Rb2CdSi4S10 [I-4, tetragonal] by r²SCAN+rVV10 -> calculated energy band gap 3.8 eV
LiCu2PS4 [Pc, monoclinic] by HSE06 -> calculated energy band gap 2.7 eV
K2AuBi [Cmcm, orthorhombic] by GGA-PBE -> calculated energy band gap 0.9 eV
Tl2WO4 (thallium tungstate) [Fd-3m, cubic] by HSE06 -> calculated energy band gap 2.5 eV
KNaF2 [Fd-3m, cubic] by HSE06 -> calculated energy band gap 8.3 eV
Na2PdH2 [I4/mmm] by HSE06 -> calculated energy band gap 0.0 eV
BeAl2S4 [Fd-3m, cubic] by HSEsol -> calculated energy band gap 3.1 eV
SrGeB2Se6 [P1, triclinic] by HSEsol -> calculated energy band gap 2.6 eV
MgFeBeH6 [I-4, tetragonal] by HSE06 -> calculated energy band gap 4.2 eV
BaZn2P2 [Pnma, orthorhombic] by r²SCAN -> calculated energy band gap 0.6 eV
Cs2Au4SbP [I-4m2] by HSE06 -> calculated energy band gap 1.8 eV
CsBi2Br7 [P42/m, tetragonal] by HSEsol -> calculated energy band gap 3.9 eV